Formula  Symmetry  System  Method  Result  measured
TaNiPd4Au4  Cmmm, no. 65  -  r2SCAN meta-GGA  bulk modulus 176 GPa  -
Ca2Ir3Ge5  C2/c  -  r2SCAN meta-GGA  volume 18.1 A^3/atom  -
Ba4Nb14O23  Cmmm, no. 65  -  r2SCAN meta-GGA  net magnetic moment μ 0.00 μB per atom  -
Mg3Se2S  Immm, no. 71  -  G0W0 with spin-orbit coupling  theoretical band gap 3.78 eV  -
BaPb2As2  R-3m, no. 166  -  rev-vdW-DF2  E_f -0.58 eV per atom  -
ordered W0.5Mo0.5O3  P21/c, no. 14  -  r2SCAN+U+rVV10  rigidity modulus 55 GPa; Young's modulus (Y) 131 GPa  -
AgFeO2  Pna21, no. 33  -  r2SCAN meta-GGA  net magnetic moment μ 0.00 μB per atom  -
orthorhombic-I HfO2  Pbca  -  r2SCAN meta-GGA  density ρ 10.55 g cm⁻³; E_compound − E_competing phases 15 meV per atom; cohesive energy 7.80 eV per atom  HfO2 (phase not stated): density = 10.108 g/cm³ (X-ray diffraction), cohesive energy = 7.815 eV per atom (heats of formation)
Li4Ca3Ge2N6  C2/m, no. 12  -  r2SCAN+rVV10  rigidity modulus 84 GPa; Young's modulus (Y) 197 GPa  -
Ir5Pt6Cu4(0001) surface  P-3m1, no. 164  slab: large  RPBE  RPBE ΔE_ads(*H) -0.21 eV; RPBE-calculated adsorption energy E_ads for OOH 4.46 eV; difference in adsorption energy (H minus OOH) calculated with the RPBE functional -4.67 eV  -
Li2SiTeS2  Cmc21, no. 36  -  r2SCAN meta-GGA  volume 22.8 A^3/atom  -
LiTlMgZnS4  I-4, no. 82  -  derived from HSE06, and from the study of doping limits (r2SCAN+rVV10, against HSE06's band edges)  separation of the n-type and p-type Fermi-level pinning energies 0.67 eV  -
ZnGaAsTe  Pmn21  -  DD-r2SCANH with spin-orbit coupling  offset of the lowest direct gap above the band gap computed with DD-r²SCANH 0.00 eV  -
ordered Hg0.5Cd0.5Te0.25Se0.75  P-4m2, no. 115  -  r2SCAN+rVV10  density ρ 6.81 g cm⁻³; E_compound − E_competing phases 52 meV per atom; cohesive energy 2.26 eV per atom  -
Ca2Pd3O8  C2/m, no. 12  -  r2SCAN meta-GGA  net magnetic moment μ 0.00 μB per atom  -
Sr2C2O(001) surface  Pnma, no. 62  -  r2SCAN meta-GGA  non-dissociative NH3 adsorption energy with the r2SCAN functional -0.63 eV  -